[DFT-r2SCAN] TiC (titanium carbide) (No. 225), Os diffusing by the vacancy mechanism, on Ti's site, paired with a vacancy of Ti: net Bader charge of the Os atom in the transition state = 0.94 e, μ(Os) at the transition state = 0 Bohr magnetons, transition-state relaxation volume = 9.1 Å³, shortest Os–C separation in the transition-state geometry = 1.88 Å
[DFT-r2SCAN] PtAl₂ (platinum dialuminide) (No. 225), Os diffusing by the vacancy mechanism, on Al's site, paired with a vacancy of Al: net Bader charge of the Os atom in the transition state = -1.07 e, μ(Os) at the transition state = 0.54 Bohr magnetons, transition-state relaxation volume = -1.9 Å³, shortest Os–Pt separation in the transition-state geometry = 2.54 Å, shortest Os–Al separation in the transition-state geometry = 2.56 Å